DFT results

Within r2SCAN+rVV10, WC (101̄0) [P6̄m2] grown on SnO₂ (110) [P4₂/mnm] (remark: this method failed a lab check: work of separation) is found to have a work of separation (WoS) of 1.49 J m-2.
CaCN₂ (011̄2) [R3̄m] grown on GaN (112̄0) [P6₃mc] was studied in r2SCAN+rVV10, where its work of separation (WoS) equals 0.830 J m-2, its shortest nearest-neighbour distance across the interface equals 2.04 Å and its interface dipole potential equals -0.852 eV.